When In4PAs2Sb [#65] is calculated with r2SCAN+SOC, the density of states within about 0.4 eV of the Fermi energy is 0.450 states/eV per atom.
When the (001) face of tantalum niobium silicide (Ta2NbSi6) [#21] (19.7 Å thick film) is calculated with DFT-PBEsol, the density of states within about 0.2 eV of the Fermi energy is 0.566 states/eV per atom.
When the (110) surface of AlSb [F-43m] (4.4 Å film) is calculated with r2SCAN+rVV10 (remark: doubtful: it includes the strain energy of another functional's geometry), the E_surf is 0.63 J m⁻².
When a sheet of tantalum tungsten selenide (TaWSe4) [#59] (1 layer thick) is calculated with DFT (LDA) (remark: doubtful: it includes the strain energy of another functional's geometry), the ΔHf is -0.65 eV per atom.
In the lab, ZrN (Fm-3m) shows a = 4.574 Å (cubic). We ran DFT-PBE on rock-salt ZrN [Fm-3m] and found that its a-axis lattice constant is 4.594 Å.
When a neutral Si-on-Ge antisite (site 8 of 8) in SiGe [Pm] (32-atom cell, Si-rich) is calculated with DFT-PBEsol (remark: doubtful: it includes the strain energy of another functional's geometry), the energy of formation is 0.10 eV.
We ran DFT-PBE on Cd5Se4Te [#119] and found that its directional harmonic mean hole mass ⟨1/mh*⟩⁻¹ is 0.130 m₀, its Voigt–Reuss–Hill shear modulus is 14.53 GPa, its E_VRH is 39.17 GPa, its c11 is 67.43 GPa and its c12 is 25.04 GPa.
We ran MACE-MPA-0 (machine-learned potential) on SnTiHf2Pb4O12 [#44] and found that its maximum zone-centre phonon frequency ω_max of the modelled cell is 783.9 cm⁻¹ and its mixing energy relative to Pb2HfTiO6 and Pb2HfSnO6 in the Amm2 structure is -1.384 meV per atom.